[r2SCAN+U] Ca3ZnCoO6 (C2/c): mass-specific isochoric heat capacity at 298 K = 0.643 kJ/(kg K)
[DFT (r2SCAN)] PbAl2O4 (lead aluminate) (Ama2): mass-specific isochoric heat capacity at 298 K = 0.379 kJ/(kg K)
[r2SCAN+rVV10] AuPdF6 (P-1): mass-specific isochoric heat capacity at 298 K = 0.400 kJ/(kg K)
[DFT (r2SCAN)] BaRuOF4 (Pbcm): mass-specific isochoric heat capacity at 298 K = 0.442 kJ/(kg K)
[DFT (r2SCAN)] Gd2S3-type Y2O3 (Pnma): mass-specific isochoric heat capacity at 298 K = 0.450 kJ/(kg K)
[r2SCAN+rVV10] RbPrSe2 (R-3m): mass-specific isochoric heat capacity at 298 K = 0.253 kJ/(kg K)
[r2SCAN+U] NiCa4O6 (R-3c): mass-specific isochoric heat capacity at 298 K = 0.690 kJ/(kg K)
[r2SCAN+U] VAlIn2O6 (R3): mass-specific isochoric heat capacity at 298 K = 0.465 kJ/(kg K)